Simulation summary

Crystal & Symmetry & Theory & Shear modulus [GPa] & Elastic modulus (E) [GPa] & lab value \\
\hline
TaMnAl & Imma & r²SCAN & 128 & 298 & - \\
Ba3Al2O5F2 & I4/mmm & r²SCAN & 54 & 138 & - \\
CaMnSi2O6 & C2/c & r2SCAN+U & 57.9 & 147 & - \\
NaPF6 & Fm-3m & r²SCAN & 11 & 29 & - \\
Hf2TiN & Immm & r²SCAN & 90 & 229 & - \\
BaLa4Ag5 & P4/mmm & r²SCAN & 17 & 44 & - \\
AgZnGaTe3 & #20 & r²SCAN & 20 & 53 & - \\
Be2TeSe & #160 & r²SCAN & 48 & 116 & - \\
LiLa4NiO8 & #65 & r2SCAN+U & 82 & 207 & - \\
NiSeO4 & #63 & r2SCAN+U & 49 & 124 & - \\
Sr2TcO4 & #139 & r²SCAN & 77 & 196 & - \\
SrSc2O & #166 & r²SCAN & 23 & 61 & - \\
Hf2Bi & #12 & r2SCAN+D4 & 55 & 140 & - \\
Pr2Pd3P4 & P-4m2 & r²SCAN & 61 & 157 & - \\
AgHg2GaS4 & I-42m & r²SCAN & 17 & 46 & - \\
Co21Ge2B6 & #225 & r²SCAN & 89 & 236 & - \\
ilmenite-type MnGeO3 & - & r2SCAN+U & 70 & 186 & - \\
half-Heusler MgCuSb & F-43m & r2SCAN+rVV10 & 45.2 & 114 & - \\
MnNiSi2 & #4 & r²SCAN & 110 & 276 & - \\
Ni5Si3 & #193 & r²SCAN & 66 & 176 & Ni5Si3 (phase not stated): Young's modulus = 176.58 GPa \\
LiMgAuSn & #216 & r2SCAN+rVV10 & 20.9 & 57 & - \\
Sr4As2O & #139 & r²SCAN & 36 & 87 & - \\
ScHf3N4 & #166 & r²SCAN & 174 & 428 & - \\
Ti5NbC3 & #12 & r²SCAN & 83 & 214 & - \\
Li3Al(BO3)2 & #2 & r²SCAN & 43 & 108 & - \\
L12 Fe3Ge & - & r²SCAN & 74 & 193 & - \\
GaAl(PO4)2 & #5 & r²SCAN & 27 & 52 & - \\
Sc3OsCu2 & #164 & r²SCAN & 51 & 135 & - \\
KNiTiS3 & #11 & r²SCAN & 28 & 69 & - \\
Cd4OS3 & #31 & r2SCAN+rVV10 & 15 & 43 & - \\
MoRu3 & #187 & r²SCAN & 151 & 391 & - \\
Y2Pt2In & P4/mbm & r²SCAN & 37 & 100 & - \\